{"compound": "Fe6 Ga1 Ir1", "space_group": "R-3m, #166", "system": "neutral Fe_Ga, 32-atom cell, from the pure elements", "method": "DFT (r2SCAN)", "ΔEf [eV]": 0.02}
{"compound": "Al12 Ga3 Zn1", "space_group": "P4/mmm, #123", "system": "neutral V_Al (site 2 of 5), 32-atom cell, from the pure elements", "method": "DFT (LDA)", "remark": "doubtful: it includes the strain energy of another functional's geometry", "ΔEf [eV]": 0.19}
{"compound": "Ir2Rh3", "space_group": "P-1", "system": "neutral Rh vacancy (site 1 of 3), 30-atom cell, Rh-rich", "method": "DFT (r2SCAN)", "ΔEf [eV]": 1.91}
{"compound": "Pt1 Si4 Ti3", "space_group": "Pm, #6", "system": "neutral V_Ti (site 2 of 3), 32-atom cell, from the pure elements", "method": "hybrid DFT (HSE06)", "remark": "doubtful: it includes the strain energy of another functional's geometry", "ΔEf [eV]": 1.99}
{"compound": "Hf1 Se1", "space_group": "P63/mmc, #194", "system": "neutral V_Hf, 36-atom cell, Se-rich", "method": "r2SCAN+SOC", "remark": "doubtful: it includes the strain energy of another functional's geometry", "ΔEf [eV]": -1.81}
{"compound": "ordered InAs0.25Sb0.75", "space_group": "Pm, #6", "system": "neutral Sb_i, 32-atom cell, from the pure elements", "method": "DFT (r2SCAN)", "ΔEf [eV]": 2.20}
{"compound": "Al1 B4 Ti3", "space_group": "Pmmm, #47", "system": "neutral V_Ti (12-fold site), 32-atom cell, from the pure elements", "method": "r2SCAN+rVV10", "ΔEf [eV]": 5.49}
{"compound": "Ba2 Ga5 In1 Sr3", "space_group": "P-6m2, #187", "system": "neutral V_Ga (4-fold site), 33-atom cell, from the pure elements", "method": "DFT (r2SCAN)", "ΔEf [eV]": 1.43}
{"compound": "ordered Cs0.5Rb0.5NaS", "space_group": "P4mm, #99", "system": "neutral V_S (site 1 of 2), 48-atom cell, from the pure elements", "method": "DFT (r2SCAN)", "ΔEf [eV]": 4.72}
{"compound": "ordered Hf0.5Zr1.5TaN3", "space_group": "Cm, #8", "system": "neutral Hf_Ta (site 1 of 2), 36-atom cell, from the pure elements", "method": "PET-OMAD-S (machine-learned potential)", "ΔEf [eV]": -1.16}
{"compound": "Ba2 O9 Ti5", "space_group": "P4/mmm, #123", "system": "neutral V_O (site 1 of 4), 32-atom cell, from the pure elements", "method": "SevenNet-l3i5 (machine-learned potential)", "ΔEf [eV]": 6.15}
{"compound": "Fe1 Mn1 O6 Sr2", "space_group": "P4/mmm, #123", "system": "neutral V_Sr, 40-atom cell, from the pure elements", "method": "DFT (r2SCAN)", "ΔEf [eV]": 9.24}
{"compound": "Ba2 Bi2 O2 Te3", "space_group": "C2/m, #12", "system": "neutral Te_i, 27-atom cell, from the pure elements", "method": "PET-OMAD-S (machine-learned potential)", "ΔEf [eV]": 1.91}
{"compound": "Cu1 Sb2 Sn1", "space_group": "I-42d, #122", "system": "neutral V_Sn, 32-atom cell, from the pure elements", "method": "DFT-PBEsol", "ΔEf [eV]": 1.96}
{"compound": "RbNaZnS2", "space_group": "C2/c", "system": "neutral S vacancy, 30-atom cell, from the pure elements", "method": "DFT (r2SCAN)", "ΔEf [eV]": 3.93}
{"compound": "H1 K1 O1", "space_group": "P21/c, #14", "system": "neutral He_i, 24-atom cell, from the pure elements", "method": "r2SCAN+D3(BJ)", "ΔEf [eV]": 0.49}